Calculated properties

one N2 molecule on unsupported graphene containing a single-hexagon pore of six vacant sites | rev-vdW-DF2 on r2SCAN+rVV10 geometries (remark: r2SCAN+rVV10 missed its lab check on the few such cases measured; one such state, which may not be the lowest) | energy relative to the free gas when chemisorbed -3.72 eV